reactant complex of the gas-phase reaction Hf(CH3O)(MeCp)2(CH3) + HOSiH2OSiH2OH → Hf(OSiH2OSiH2OH)(CH3O)(MeCp)(CH3) + MeCpH, singlet; path: direct proton transfer from the second OH; second reactant: a molecular model of a pair of neighbouring silanols; surface modeled: silica; MeCpH: 1-methylcyclopentadiene / ωB97X-D3(BJ) / Hf–C separation for the bond that undergoes scission in the reaction 2.49 Å / hafnium-carbon bond order from Mayer analysis for the bond that the reaction breaks 1.72 / H-O distance (shorter bond that the reaction breaks) 0.97 Å / H-O Mayer bond order (shorter bond that the reaction breaks) 0.86 / H-O distance (longer bond that the reaction breaks) 0.98 Å / H-O Mayer bond order (longer bond that the reaction breaks) 0.87